Computed values

third intermediate in the aqueous cleavage of the Ta-O bond of TaO(OH)2-OTaO(OH)2 (a cluster model of Ta2O5) by oxalic acid, 3 further explicit waters, etchant at 1 mol/L, a path on which the metal first binds the new group; at this point: with the bond whole and a new group other than water on the metal; ωB97M-V/SMD//B3LYP-D4; Ta–O(leaving group) Wiberg bond index: 0.48; partial charge on the central Ta from IAO population analysis: 2.01 e; leaving-oxygen IAO charge: -0.80 e
the second transition state in the aqueous cleavage of the Ta-O bond of TaO(OH)2-OTaO(OH)2 (a cluster model of Ta2O5) by H3PO4, 2 further explicit waters, etchant at 1 mol/L, a path on which the metal first binds the new group; at this point: Ta-O forms; ωB97M-V/SMD//B3LYP-D4; Ta–O(leaving group) Wiberg bond index: 0.89; partial charge on the central Ta from IAO population analysis: 2.05 e; leaving-oxygen IAO charge: -0.79 e; forming-bond Ta–O Wiberg index: 0.06